We ran harmonic transition-state theory on optB88-vdW//rev-vdW-DF2 on MoO<sub>2</sub>I<sub>2</sub>* → MoO<sub>2</sub>I* + I* on Mo(321) precovered with 5.4 I/nm² (1.11 nm² cell) (remark: the same calculation in rev-vdW-DF2 missed its lab check on clean surfaces' barriers; the saddle has no imaginary mode on a rigid slab; the layer rearranges into a higher form than its reference, and a lower one may exist; may be too fast, as any rise to the separated fragments isn't counted) and found that its log10 of the unblocked reaction probability per gas-surface encounter at 300 °C (no blocking by the layer) is 0.0.
When CH<sub>3</sub>CH<sub>2</sub>OH* → CH<sub>2</sub>CH<sub>2</sub>OH* + H*, Ru(0001), 1.9 chd nm⁻² precoverage (1.59 nm² cell, chd: 1,3-cyclohexadiene) is calculated with harmonic transition-state theory on r2SCAN+rVV10//rev-vdW-DF2 (remark: the same calculation in rev-vdW-DF2 missed its lab check on clean surfaces' barriers; any barrier to entering the layer is left out), the log10 of the unblocked reaction probability per gas-surface encounter at 300 °C (no blocking by the layer) is -4.2.
When the decomposition of HCOOH* to COOH* + H* over Rh(111) in the presence of coadsorbed cyclopentadienyl (Cp) at 1.3 nm⁻² (1.57 nm² cell) is calculated with harmonic transition-state theory on RPBE//rev-vdW-DF2 (remark: any barrier to entering the layer is left out), the log10 of the unblocked reaction probability per gas-surface encounter at 300 °C (no blocking by the layer) is -8.7.
When the bond-breaking step Ir(CH<sub>2</sub>CHCH<sub>2</sub>)<sub>3</sub>* → Ir(CH<sub>2</sub>CHCH<sub>2</sub>)<sub>2</sub>(CH<sub>2</sub>CHCH)* + hydrogen adatom on iridium (211) with a preadsorbed CH<sub>2</sub>CHCH<sub>2</sub> density of 2.2 nm⁻² (1.82 nm² cell) is calculated with harmonic transition-state theory on RPBE//rev-vdW-DF2 (remark: may be too fast, as any rise to the separated fragments isn't counted), the log10 of the unblocked reaction probability per gas-surface encounter at 300 °C (no blocking by the layer) is -17.7.